Calculated properties

r2SCAN+rVV10 run on a-Al2O3 with OH coverage of 7.2 nm⁻², surface O atom (bonded to 3 Al, and to Al of the adsorbate; 1.6 Å below the adsorbate-free surface's top heavy atom) beside reacted AlMe3 (split into C2H6Al (on O) and CH3 (on Al)), surface concentration Γ = 0.90 nm⁻² (remark: one small patch, and a learned potential made the glass; the surface is metastable, as it has a lower form; other products may be lower) finished: shortest bond length O-Al = 1.88 Å, longest bond length O-Al = 2.12 Å, bond length O-Al (to the adsorbate) = 1.94 Å